Calculated properties

AlMoN2 in R-3m
functional: PET-MAD-S 1.6 (machine-learned potential)
formation enthalpy: -0.9 eV per atom

FeSi2 in Fm-3m
functional: PBE
formation enthalpy: -0.3 eV per atom
observed: FeSi2 (Cmce): formation enthalpy -18.6 kcal/mol (298 K)

ordered Mg0.5Cd0.25Zn0.25Te in P3m1
functional: r2SCAN
remark: doubtful: it includes the strain energy of another functional's geometry
formation enthalpy: -0.8 eV per atom

HfNbN2 in C2/m
functional: PBEsol
formation enthalpy: -1.6 eV per atom

TeMoO6 in Pm
functional: r2SCAN
remark: doubtful: it includes the strain energy of another functional's geometry
formation enthalpy: -1.3 eV per atom

NbSi4CGe4 in R3m
functional: rev-vdW-DF2
formation enthalpy: 0.3 eV per atom

zinc-blende Si0.5Sn0.5
functional: r2SCAN
formation enthalpy: 0.1 eV per atom

CuLaTe2 in R-3m
functional: r2SCAN
formation enthalpy: -1.0 eV per atom

Ge6TeS2Se3 in Cm
functional: PBEsol
remark: doubtful: it relaxed to a cell whose proportions differ from the given one's by over 8%
formation enthalpy: -0.2 eV per atom

Th3Al2 in P4/mbm
functional: PBEsol
formation enthalpy: -0.2 eV per atom

K5NaSe3 in P-62m
functional: r2SCAN
remark: doubtful: it includes the strain energy of another functional's geometry
formation enthalpy: -1.1 eV per atom

HfSiC2 in P63mc
functional: r2SCAN
formation enthalpy: -0.1 eV per atom